Crystal, System, Functional, Remark, Shortest Al–Al bond length [Å], Length of the longest aluminum–aluminum bond [Å], Al–N bond length to the adsorbate [Å]
bare Al(111), "surface Al atom (bonded to 9 Al, and to N of the adsorbate; level with the adsorbate-free surface's top heavy atom; one of 3 alike) beside the adsorbed product of the step NH2* → NH* + H* (earlier: NH2 is adsorbed alone), coverage 0.91 per nm²", r2SCAN+rVV10, the product may have lower forms, 2.76, 2.97, 1.93